Q: What does PET-OMat-S (machine-learned potential) give for Al<sub>5</sub>CoRu<sub>5</sub>Mo (space group I-4m2, no. 119)?
A: The volume is 13.5 Å³ per atom.

Q: What does Stillinger-Weber (force field) give for Zn<sub>7</sub>S<sub>5</sub>SeTe (space group R3m, no. 160) (+1% axial strain in the [0001] direction)?
A: The volume is 21.8 Å³ per atom.

Task: estimate the r2SCAN+D3(BJ) result for O (space group C2/m) (at 3 GPa).
Answer: volume 10.1 Å³ per atom

Q: What does DFT (PBEsol) give for CrWSi<sub>3</sub>C<sub>5</sub> (space group P3m1, no. 156)?
A: The volume is 10.9 Å³ per atom.

Q: What does DFT (PBEsol) give for La2YBiO4Te2 (space group Amm2) (-3% uniaxial strain along [010])?
A: The volume is 20.1 Å³ per atom.

Task: estimate the DFT-LDA result for AlMg<sub>8</sub> (space group I4/mmm, no. 139).
Answer: volume 21.0 Å³ per atom

Task: estimate the EAM (force field) result for Ni<sub>3</sub>Co<sub>3</sub>W<sub>2</sub> (space group R32, no. 155) (+2.25% biaxial strain parallel to (0001)).
Answer: volume 12.9 Å³ per atom

Q: What does DFT (PBEsol) give for Cs3Ag2I (space group P4/mmm)?
A: The volume is 42.6 Å³ per atom.

Task: estimate the r2SCAN meta-GGA result for Ni<sub>2</sub>CoTa<sub>3</sub>Si<sub>3</sub> (space group P3m1, no. 156).
Answer: volume 15.0 Å³ per atom

Q: What does DFT (PBEsol) give for Zn<sub>2</sub>Pb<sub>3</sub>Se<sub>2</sub>Te<sub>3</sub> (space group Imm2, no. 44)?
A: The volume is 34.2 Å³ per atom.

Q: What does r2SCAN+D3(BJ) give for SrSb<sub>2</sub>O<sub>4</sub> (space group R-3m, no. 166)?
A: The volume is 18.0 Å³ per atom.

Task: estimate the HSEsol+SOC result for ordered Mo<sub>1.5</sub>W<sub>1.5</sub>Si (space group R32, no. 155) (-1% biaxial strain parallel to (0001)).
Answer: volume 14.2 Å³ per atom

Task: estimate the DFT (PBEsol) result for Ba2YZrO6 (space group C2/m) (at 20 GPa).
Answer: volume 13.7 Å³ per atom

Q: What does HSE06 hybrid DFT give for InTa<sub>8</sub> (space group I4/mmm, no. 139)?
A: The volume is 18.5 Å³ per atom.

Task: estimate the EAM (force field) result for Co<sub>3</sub>Fe<sub>5</sub>Ti (space group Imm2, no. 44).
Answer: volume 11.9 Å³ per atom

Q: What does PET-OMat-S (machine-learned potential) give for Ga<sub>5</sub>N<sub>2</sub>P<sub>2</sub>Sb (space group I-4m2, no. 119)?
A: The volume is 18.3 Å³ per atom.